r2SCAN meta-GGA gives Ta2ReNi2 in I4/mmm a magnetization M of 0.0 μ_B/atom.
r2SCAN meta-GGA predicts that Ni3Zr4S8 in Cm has a crystallographic density Dx of 4.88 g/cc, a formation energy ΔEcp relative to the most competing phases of -2 meV atom⁻¹ and a cohesive energy (E_coh) of 5.49 eV atom⁻¹.
DFT (PBE) gives Pb3O2Te in P21/m a magnetization M of 0.0 μ_B/atom.
r2SCAN meta-GGA gives LiTlAlF₅ in Cc a formation energy per atom of -3.2 eV atom⁻¹.
DFT (PBE) predicts that TiCuAs2 in P4/nmm has a calculated band gap Eg of 0.0 eV.
a learned potential, on a structure that the potential relaxed and DFT didn't predicts that WO₂Cl in C2 has a volume of the MLFF-optimized structure without DFT optimization of 16.28 Å^3/atom, an E_f (MLIP energy and geometry, not DFT-relaxed) of -1.751 eV atom⁻¹ and a ML-potential decomposition energy (negative if stable, structure relaxed by the potential and not by DFT) of 63 meV atom⁻¹.
r2SCAN meta-GGA predicts that chalcopyrite AgInSe₂ in I-42d has a crystallographic density Dx of 5.63 g/cc, a formation energy ΔEcp relative to the most competing phases of -43 meV atom⁻¹ and a cohesive energy (E_coh) of 3.12 eV atom⁻¹. Experiment gives it a density of 5.81 g/cm³ (chalcopyrite, X-ray) and a cohesive energy of 3.122 eV per atom (mass spectrometry).
r2SCAN meta-GGA predicts that Ta₆FeNi₂ in I4/mcm has a formation energy per atom of -0.2 eV atom⁻¹.
r2SCAN+U predicts that CoRuO₄ in I4₁md has a maximum spin polarization of the current over all directions of 0.0 %, a max. AM spin splitting of 0.00 eV, an average altermagnetic spin splitting of 0.000 eV and an energy of the lowest non-altermagnetic order relative to the lowest altermagnetic order of -374.7 meV per magnetic atom.
DFT (PBE) gives PbAu₂O₄ in I4₁/a a magnetization M of 0.0 μ_B/atom.
optB86b-vdW predicts that Ga₂SnCl₈ in C2/m has a crystallographic density Dx of 2.87 g/cc and a formation energy ΔEcp relative to the most competing phases of 20 meV atom⁻¹.
HSE06 hybrid DFT gives calcite-type GaBO₃ in R-3c a calculated smallest direct gap of 6.26 eV.
r2SCAN+rVV10 gives LiSrAlF₆ in P-31c a rigidity modulus of 32 GPa and a Young's modulus E of 84 GPa. Measurements on LiSrAlF6 (P-31c) find a Young's modulus of 109 GPa (trigonal, 300 K).
r2SCAN+U predicts that Ca₂Fe₂O₅ in Ima2 has a largest local moment of 3.87 μB, a net magnetization of 0.00 T and a ferromagnetic stabilization energy relative to the lowest competing magnetic order of -240 meV per magnetic atom. In experiments on Ca2Fe2O5 (Pnma), the ordered moment is 4.5 μB (for Fe, 4.2 K).
DFT (PBE) predicts that Cr₂GeO₄F₂ in P4₂/mnm has a crystallographic density Dx of 4.93 g/cc and a cohesive energy (E_coh) of 4.94 eV atom⁻¹.
r2SCAN meta-GGA predicts that Ba₃Fe₂RuO₉ in R3m has a calculated smallest direct gap of 0.79 eV.
r2SCAN meta-GGA predicts that Th₂Ta₅N₉ in P4/mmm has a volume of 13 Å^3/atom.
r2SCAN meta-GGA gives SrCa3B16O28 in Pm a calculated band gap Eg of 7.2 eV.
r2SCAN+rVV10 predicts that Na₂AgF₆ in P2₁/c has a F₂ release energy of 0.16 eV per molecule and a weight fraction released as F₂ in the first step of 7.1 %.
r2SCAN+rVV10 predicts that Sr₂CdBi₂ in Cmc2₁ has a formation energy per atom of -0.9 eV atom⁻¹.
HSE06 hybrid DFT gives CsTaAs₂ in I-42d a calculated band gap Eg of 0.5 eV.
DFT (PBE) predicts that CaMn₆P₄ in P-6m2 has a crystallographic density Dx of 5.82 g/cc, a formation energy ΔEcp relative to the most competing phases of 21 meV atom⁻¹, a cohesive energy (E_coh) of 4.19 eV atom⁻¹ and a DOS at the Fermi level of 0.66 per eV per atom.
r2SCAN+D4 gives (C₇H₁₃N)(CBr₄) in R3m a formation energy per atom of -0.1 eV atom⁻¹.
DFT (PBE) gives V₂Co₃IrGa₂ in P-4m2 a volume of 13 Å^3/atom.
r2SCAN+rVV10 predicts that BaMgO2 in P3121 has a volume of 17 Å^3/atom.
r2SCAN meta-GGA predicts that Na₂CoN in P4/mmm has a crystallographic density Dx of 2.39 g/cc, a formation energy ΔEcp relative to the most competing phases of -40 meV atom⁻¹ and a cohesive energy (E_coh) of 3.03 eV atom⁻¹.
HSE06 hybrid DFT gives K₂HgI₄ in P2₁ a calculated smallest direct gap of 3.02 eV.
r2SCAN+D4 predicts that WTeS in R3m has a calculated band gap Eg of 0.8 eV.
r2SCAN meta-GGA gives CsPd₃Pb₅ in P6/mmm a volume of 30 Å^3/atom.
r2SCAN meta-GGA predicts that O3-NaRhO₂ in R-3m has a formation energy per atom of -1.4 eV atom⁻¹.
an optimally tuned hybrid with spin-orbit coupling predicts that SrBi₂O₆ in P-31m has a calculated band gap Eg of 3.5 eV. In experiments on it, the band gap is 1.93 eV (PbSb2O6 type).
r2SCAN+rVV10 gives PbMoSe3 in Pma2 a volume of 24 Å^3/atom.